r²SCAN+rVV10 predicts that an adatom of Cr on free-standing monolayer 2H-MoS2 (remark: not checked against measurements) has a binding energy of the free neutral atom to the sheet (positive if bound) of 1.38 eV.
transition-state theory on HSE06-D3(BJ)//r²SCAN+rVV10 (no better than guessing on published processes) gives the initial uptake of HfI4 with no inhibitor on amorphous MoO$_{3}$ slab model of molybdenum native oxide with 4.1 OH/nm² compared to an amorphous SiO$_{2}$ slab with 4.1 OH/nm² (p$_{precursor}$ = 10 Pa) (remark: r2SCAN+rVV10 missed its lab check on sticking probabilities; first steps on ideal surfaces, not a film's selectivity; one patch of a glass that a learned potential made; the reference surface relaxed to a lower form; the slab has a lower form; this approach missed its lab check on selectivity) a lg of the uptake rate on surface-oxidised Mo relative to that on SiO$_{2}$, at 150 °C of 0.0, a lg of the uptake rate on surface-oxidised Mo relative to that on SiO$_{2}$, at 250 °C of 0.0 and a lg of the uptake rate on surface-oxidised Mo relative to that on SiO$_{2}$, at 350 °C of 0.0.
RPBE gives ruthenium metal [P6$_{3}$/mmc, #194] (fully relaxed (0001)[1$\bar{1}$00] shear deformation) (remark: not checked against measurements) a shear strain (engineering) at peak stress of 12.2 %.
PBEsol + transition-state theory with r²SCAN vibrations predicts that Al3Ta [I4/mmm] (0.2 at.% excess Al, D022 structure) (remark: the same calculation in r2SCAN missed its lab check on diffusion in compounds; a lower path may exist) has an activation energy for net-transport (non-tracer) diffusion of whole formula units along the c axis at 300 °C of 5.35 eV, a lg(D$_{∥c}$/(cm²/s)) for net, non-tracer transport of complete formula units, T = 100 °C of -71.8, a lg(D$_{∥c}$/(cm²/s)) for net, non-tracer transport of complete formula units, T = 300 °C of -46.5 and a lg(D$_{∥c}$/(cm²/s)) for net, non-tracer transport of complete formula units, T = 400 °C of -39.5.
hybrid DFT (HSE06) predicts that an interstitial Zr atom in c-silicon (charge +2, spin 1, about C3v symmetry, nucleus: Zr with 10 Si at 2.52 to 2.85 Å, part of the defect and with the most spin) (remark: hardly checked against measurements for such a metal; much of the isotropic part may be the PAW potential's error; the isotropic part is numerically unsure by about 3 MHz; the orbital term is left out, and may be large; the isotropic part lacks core polarization) has an isotropic component of the ⁹¹Zr hyperfine tensor of 29.3 MHz.
r²SCAN+rVV10 predicts that tetraisopropoxohafnium adsorbed on amorphous Al$_{2}$O$_{3}$ surface with an OH density of 7.2 nm⁻² (2.22 nm² surface unit cell) (remark: not checked against measurements; includes a surface proton's move; one patch of a glass that a learned potential made; the slab has a lower form) has an adsorption energy for molecular (undissociated) adsorption, negative if favorable of -2.81 eV.
RPBE predicts that phosphorus at the Σ5 [001](210) symmetrical tilt grain boundary in fcc copper (segregant areal density 1.17 nm^-2) (remark: the same calculation in r2SCAN missed its lab check) has a ΔE$_{seg}$ of the lowest-energy segregation site vs. the most stable bulk Cu site (negative = favourable) of -0.79 eV.
ωB97X-D3(BJ) gives gaseous GeF4(NCMe)⁻ (doublet, in loosely held pieces, anion of: (acetonitrile)tetrafluorogermanium) a closest Ge-F distance of 1.774 Å and a distance between the germanium and nitrogen atoms of 6.308 Å.
rev-vdW-DF2 gives the elementary step AlCl2F* → AlClF* + Cl* at the Al/Co-terminated (110) surface of CoAl (remark: this method puts whole depositions too far uphill) a reaction energy with each species adsorbed separately of -0.27 eV.
DFT (r2SCAN) predicts that Ni in solid solution in tungsten semicarbide [P$\bar{3}$1m, #162] (Δμ$_{i}$ ≤ 0 and vacancy E$_{f}$ ≥ 0 as the only bounds on the rich limits, no limits from other compounds) (remark: this method missed its lab check) has an activation energy for W-vacancy-mediated diffusion at equilibrium under W-rich conditions, referenced to the most stable site of 3.95 eV and an activation energy for W-vacancy-mediated diffusion at equilibrium under C-rich conditions, referenced to the most stable site of 3.91 eV.
LDA on r²SCAN geometries gives glide on (111) with slip vector 1/6[11$\bar{2}$] in metallic rhodium [Fm$\bar{3}$m, #225] (remark: not checked against measurements) a γ$_{us}$ (normal relaxation only) of 551 mJ/m² and a GSFE at full slip (normal relaxation only) of 234 mJ/m².
LAK on r²SCAN geometries predicts that a Ga atom (bonded to 4 O; 3.45 Å from the defect) at interstitial H (charge -1; as a hydroxyl; nearest metals Zn at 2.4 Å, Ga at 2.4 Å, Zn at 2.7 Å, In at 3.1 Å and In at 3.3 Å) in amorphous InGaZnO4 (remark: such values missed their lab check; a learned potential made the glass; metals trap two of the electrons, and in HSE06 such forms are almost never as stable as charge +1; includes a lasting rearrangement of the glass) has a ⁷¹Ga NMR quadrupolar coupling parameter C_Q of -17.9 MHz.